Computed values

According to PBEsol, the (110) surface of Cs2PdPt2Se4 (Fmmm) (11.4 Å film) has a WF of 4.07 eV.
According to PBEsol, the (11$\bar{2}$0) facet of tantalum phosphide (TaP) (P$\bar{6}$m2, hexagonal) (11.5-Å-thick slab) has a WF of 4.22 eV.
According to r²SCAN+rVV10, a (11$\bar{2}$0) surface slab of zirconium boride (ZrB$_2$) (film thickness ~9 Å) has a WF of 4.01 eV.
At the LDA level, a (110) film of CrCo (about 9 Å thick ({100} on the underlying cubic axes)) shows a WF of 4.93 eV.